Calculated properties

* Fe6InGaB [P-6], spins ferromagnetic: r²SCAN+rVV10 total magnetic moment per atom 1.69 μ_B/atom
* MgZn5S6 [C222], -1% uniaxial strain along [001]: r2SCAN conduction-band effective mass 0.21 m0
* V5MnSi2 [P-4m2], +0.75% uniaxial strain along [001]: mBEEF density of states N(E) averaged over approximately E_F ± 0.2 eV 0.630 states/eV per atom
* CuO (copper monoxide) [C2/m]: OFR2 density of states N(E) averaged over approximately E_F ± 0.2 eV 0.506 states/eV per atom, mean magnitude of the group velocity on the Fermi surface 2.549 10⁵ m/s
* LaCuSe2 [P63/mmc]: AM05 calculated band gap 1.79 eV
* Ni3Co4Ag [Cm]: PBEsol ΔE_f 0.14 eV per atom
* anatase TiO2 [I41/amd], +1.12% shear strain between [001] and [100]: optB88-vdW calculated band gap 2.01 eV; vs experimental value: unstrained TiO2 (anatase, I41/amd): band gap 3.2 eV (bulk value)
* Sc4Li4Te7Se [R3m]: PET-OMAD-S (machine-learned potential) lowest zone-centre optic mode frequency (negative when imaginary) 56.16 cm⁻¹
* C4H9N5 [C2/c], -1.5% biaxial strain in the (001) plane, other dimensions held: rVV10 (remark: doubtful) reciprocal of the direction-averaged inverse hole effective mass 3.632 m0
* Ta5In11 [P4mm]: MACE-MPA-0 (machine-learned potential) lowest zone-centre optic mode frequency (negative when imaginary) 11.13 cm⁻¹
* Hf3Rh2PtAl3 [P-62m]: SCAN density of states N(E) averaged over approximately E_F ± 0.2 eV 0.458 states/eV per atom
* C3H3N7Se3 [P-1]: r²SCAN+D3(BJ) cell volume per atom 13.8 Å3/atom
* LaNiNb2O7I [P4/mmm]: r2SCAN density of states N(E) averaged over approximately E_F ± 0.4 eV 0.130 states/eV per atom
* K2FeO2F4 [C2/m]: DD-r²SCANH calculated lowest direct bandgap 3.946 eV
* RbTaCl6 [C2/m]: HSE06 calculated band gap 3.88 eV
* YNi2Ge2 [I4/mmm]: r²SCAN+rVV10 density of states N(E) averaged over approximately E_F ± 0.2 eV 0.630 states/eV per atom
* C18H10S4 [P-1]: r²SCAN+D3(BJ) calculated band gap 0.96 eV
* ZnSiP2 (zinc silicon diphosphide) [Pna21], -1.5% uniaxial strain along [100]: r²SCANh calculated lowest direct bandgap 2.094 eV, median photon energy of the optical transitions 5.444 eV; vs experimental value: unstrained ZnSiP2 (chalcopyrite, I-42d): smallest direct gap 2.96 eV (298 K, at Gamma)
* Ti3MoAl2 [P4/mmm]: LAK density of states N(E) averaged over approximately E_F ± 0.2 eV 0.593 states/eV per atom
* LiTiSe2 [P-3m1], at 4 GPa: SCAN+rVV10 density of states N(E) averaged over approximately E_F ± 0.2 eV 0.559 states/eV per atom, mean magnitude of the group velocity on the Fermi surface 3.511 10⁵ m/s
* UCoGa [P-62m], +1.6% biaxial strain in the (0001) plane: MACE-MPA-0 (machine-learned potential) E(ε) − E(0) 3.333 meV atom⁻¹, average in-plane stress (σ_xx + σ_yy)/2 (tensile > 0) 1.951 GPa
* W2Fe6SiGe3 [I4mm], +2.4% biaxial strain in the (001) plane, other dimensions held: PET-OMAD-S (machine-learned potential) E(ε) − E(0) 21.96 meV atom⁻¹, average in-plane stress (σ_xx + σ_yy)/2 (tensile > 0) 11.88 GPa
* KPbCoH6 [Cm]: RPA@r²SCAN (remark: doubtful: it includes the strain energy of another functional's geometry) ΔE_f 0.05 eV per atom
* IrAg [Pm-3m]: PET-OMat-S (machine-learned potential) ΔE_f 0.78 eV per atom